Simulation summary

| Crystal | Space group | Case | Theory | Remark | Lowest phonon resonance frequency (sharp or broad resonance) in the scattering phase shifts [THz] |
|---|---|---|---|---|---|
| 4H-carborundum | - | Er on the C site, polytype 4H, site C(k), defect charge +3, Er off-site after relaxation, similar to interstitial + adjacent vacancy | r²SCAN + T-matrix | not checked against measurements; the defect's scattering is probably a little low; a charged defect's resonance can depend on the cell's size | 2.8 |
| rutile SnO2 | P42/mnm | As on O's site, charge +3, As relaxed off the site, like an interstitial beside a vacancy | r²SCAN + T-matrix | not checked against measurements; the defect's scattering is probably a little low; a charged defect's resonance can depend on the cell's size | 1.9 |